Computed values

Crystal; Space group; Case; Functional; Remark; Result
AgAl8(101) slab; #139; 10.9 Å thick film; DFT-LDA; doubtful: it includes the strain energy of another functional's geometry; surface energy γ 1.15 J m-2
CdHg4SeSTe3; #6; -; DFT (PBEsol); -; mixing enthalpy with respect to R3m CdHg4Se2Te3 and R3m CdHg4S2Te3 -0.340 meV/atom
LaRuIrP2(100) slab; #129; 6.3 Å thick film; HSE06 hybrid DFT; doubtful: it includes the strain energy of another functional's geometry; surface energy γ 1.63 J m-2
Pb4CdS5(001) slab; #87; 5.9 Å thick film; r2SCAN meta-GGA; -; electron affinity (EA) 2.68 eV
CoCu2Al; -; (11-20) film, about 8 Å thick, with In for the outermost Al; r2SCAN meta-GGA; -; "mean density of states in a window of roughly ±0.2 eV centred on E_F 0.502 states/eV per atom; spin polarization around the Fermi energy -36.72 %; maximum local spin moment 1.816 Bohr magnetons"
Ti3MoNi2(110) slab; #123; 6.6 Å thick film; SG4; doubtful: it includes the strain energy of another functional's geometry; surface energy γ 2.31 J m-2
Nb3Cr; #12; -; vdW-DF2; -; average volume per atom 17.5 Å3/atom
LaYRh2Ge4; #12; Sn_Ge (site 2 of 3), 1 out of 16; r2SCAN+SOC; doubtful: it includes the strain energy of another functional's geometry; ΔE_sub 0.45 eV